crystal; system; theory; remark; quadrupole coupling C_Q of ¹¹⁵In [MHz]
InGaZnO₄ with an amorphous structure; "In atom (bonded to 5 O and 1 H; to 5 O without the defect; 1.98 Å from the defect) at interstitial H (charge -1; as H on metal; nearest metals In at 1.9 Å, In at 2.0 Å, Ga at 3.2 Å, Ga at 3.3 Å and Ga at 3.4 Å)"; LAK on r2SCAN geometries; "such values missed their lab check, which had only other elements; a learned potential made the glass; usually not the lowest form at this charge; includes a lasting rearrangement of the glass"; 241